{"compound": "NiAl5", "space_group": "P4/mmm", "system": "(110) surface, 3.9 Å film", "method": "EAM (force field)", "surface energy [J/m²]": 1.2}
{"compound": "HfFe₄Ge₆", "space_group": "I-42m", "method": "DFT-PBEsol", "remark": "without LO-TO splitting", "top optical phonon [cm⁻¹]": 391}
{"compound": "Zr4N5", "space_group": "C2/m", "system": "(001) surface, 6.8 Å film", "method": "rMS-RPBEl", "work function [eV]": 3.3}
{"compound": "Li2Ta3N5", "space_group": "C2/m", "system": "Nb substituting for Ta (site 2 of 3), 5.56% Nb", "method": "DFT-PBEsol", "remark": "doubtful: the cell isn't fully relaxed", "density of states within about 0.4 eV of the Fermi level [states/eV per atom]": 0.156}